With PBE0-D3(BJ) on r²SCAN+rVV10 geometries, we obtain for one H2 molecule in H-containing amorphous SiBCN (8 at.% H, simulated as Si<sub>28</sub>B<sub>24</sub>N<sub>54</sub>C<sub>8</sub>H<sub>10</sub>) (min.-energy site, 1 cell, d(center–nearest atom) = 2.82 Å in pristine glass, min. contact d(H···H) = 2.68 Å) (remark: not checked against measurements; the glass is a bond-switching model; for the intact gas, which may also react with the glass) a binding energy of the dissolved species in the host (free gas as zero, negative if bound) of -0.20 eV.

With rev-vdW-DF2 on r²SCAN+rVV10 geometries, we obtain for one Ne atom in TiO<sub>2</sub> in the amorphous state (at one cell's limiting aperture, a ring window of 5 Ti and 5 O atoms, centered 1.64 Å from the closest atom of the undeformed glass, nearest contact Ne–O 2.23 Å) (remark: not checked against measurements; a learned potential made the glass) a gas permeation barrier, taken as the maximum insertion energy along the easiest path through the glass with respect to the free gas of 1.76 eV and an E<sub>a</sub> for diffusion (highest transition state on the easiest route through the glass vs. the most stable site) of 1.68 eV.

With DD-PBE0, we obtain for F on O's site in amorphous In-Ga-Zn oxide (In:Ga:Zn = 2:2:1) (at an O site originally bonded to Ga at 1.79 Å, In at 2.10 Å, In at 2.12 Å) (remark: a learned potential made the glass; not checked against measurements; one site in one model) a (-/+) charge transition level below the CBM of -0.22 eV.

Calculations on the aqueous cleavage of the Si-N bond of Si(NH2)2(OH)-NHSiH3 (a cluster model of silicon nitride) by water (helped by NH4⁺) (3 extra explicit H2O, [etchant] = 1 M, associative alternative to the lowest pathway found) with ωB97M-V/C-PCM//B3LYP-D4 (remark: this method missed its lab check; a structure keeps a stray imaginary mode; ωB97M-V's Si-N barriers are far below those from measured etch rates) yield a Gibbs free energy barrier at 25 °C (largest rise from the reactants or any preceding minimum) of 49.1 kJ/mol.

Calculations on an N atom (in C6H18N3Si; bonded to 2 C and Si; one of 3 alike) of reacted SiH(NMe2)3 (split into C6H18N3Si (on O) and H (on Ru)) on Ru(0001)-p(2×2)-O (θ = 1/4, hcp sites) (at a coverage of 0.99/nm²) with PBEsol ΔSCF on r²SCAN+rVV10 geometries (remark: its lab check passed, but had no case like this; other products may be lower; the hole is probably overscreened in this small cell) yield a N 1s binding energy (referenced to the Fermi level, calibrated to one measured line) of 399.01 eV.

Calculations on a Sc-on-Nb substitution (Sc<sub>Nb</sub>) in zeta-Nb<sub>2</sub>O<sub>5</sub> with DD-RSH-CAM (remark: a further charge may be stable) yield a highest stable charge state of 0.00 e and a minimum stable charge q<sub>min</sub> of -2 e.

Calculations on a free-standing (-111) slab of monoclinic (P21/c) Hf<sub>0.5</sub>Zr<sub>0.5</sub>O<sub>2</sub> with 8 cation layers (Hf and Zr on alternate atomic planes, top and bottom surfaces each with 4 × (2 F in place of one O) per 44 Å² cell) with LDA on r²SCAN+rVV10 geometries (remark: not checked against measurements) yield a specific surface energy (mean of both faces, relative to the crystal and free HF and H2O at 0 K) of -1.19 J/m², a relative energy ΔE with the bulk m-phase (P21/c) and isolated HF and H<sub>2</sub>O at 0 K as reference states of -204.3 meV per cation, a ΔE<sub>rxn</sub> per O exchanged for 2 F (clean-slab reference, HF consumed, H<sub>2</sub>O formed, negative if favored) of -1.737 eV and a magnitude of the vacuum-level step across the film of 0.29 eV.

Calculations on Ga substituting for one Co atom at a depth of 0.1 Å in Co/Si-terminated CoSi(100) with rev-vdW-DF2 yield a Ga height above the topmost atoms of the clean surface of 0.61 Å, a deviation of the gallium atom from the regular lattice position of 0.69 Å, a nearest-neighbor Ga–Si distance of 2.51 Å, a nearest-neighbor Ga–Co distance of 2.77 Å, a Bader effective charge of Ga of 0.17 e and a maximum host-atom displacement of 0.17 Å.

Calculations on a Zn atom (bonded to 4 O; 3.21 Å from the defect) at an O vacancy (charge +2; the missing O was bonded to 1 In, 1 Ga and 2 Zn; nearest metals In at 2.3 Å, Zn at 2.4 Å, Zn at 2.5 Å, Ga at 3.1 Å and Zn at 3.2 Å) in a-In–Ga–Zn–O with cation ratio In:Ga:Zn = 4:1:1 with DFT (r2SCAN) (remark: such values missed their lab check; a learned potential made the glass; includes a lasting rearrangement of the glass) yield a QCC C_Q for Zn-67 of -30.6 MHz and an asymmetry η<sub>Q</sub> of the quadrupole coupling tensor of 0.52.

Calculations on methoxo(methyl)bis(methylcyclopentadienyl)hafnium adsorbed on methylated a-SiO<sub>2</sub> representing SiOCH, with surface densities of 2.8 nm⁻² for Si-CH<sub>3</sub> and 1.4 nm⁻² for OH (1.45 nm² supercell, gas pressure 10 Pa) with transition-state theory on optB88-vdW//r²SCAN+rVV10 (remark: not checked against measurements; one patch of a glass that a learned potential made; the slab may have a lower form) yield a log10(θ) at adsorption-desorption equilibrium for the intact molecule, 250 °C, reactions ignored of -4.6.

With DD-RSH-CAM, we obtain for a Ca-on-Ga substitution (Ca<sub>Ga</sub>) in ZnInGaO<sub>4</sub> (R3m, rhombohedral) (remark: a lower state may be missing; the carriers may be the host's own; a charge may not be stable; the host's gap may be too wide; this method missed its lab check) a (0/+) charge transition level above the VBM of 0.74 eV and a (0/+) charge transition level below the CBM of 3.73 eV.

With r²SCAN+rVV10, we obtain for a free-standing (101) film of 8 cation layers cut from polar orthorhombic (Pca21) ZrO2 (polar axis c, with 3 × (O added as a peroxide) on each face per 37 Å² cell) (remark: not checked against measurements) a ⟨d<sub>M</sub>–O⟩ for μ_3-O at the negative polar surface of 2.08 Å, a mean Bader charge on O atoms coordinated to 3 cations on the negatively poled surface of -1.28 e, a mean bond length of peroxide O bound to 1 cation (at the polarization's negative face) of 2.03 Å, a mean Bader charge of peroxide O bound to 1 cation (at the polarization's negative face) of -0.56 e, a mean bond length of peroxide O bound to 2 cations (at the polarization's negative face) of 2.21 Å and a mean Bader charge of peroxide O bound to 2 cations (at the polarization's negative face) of -0.66 e.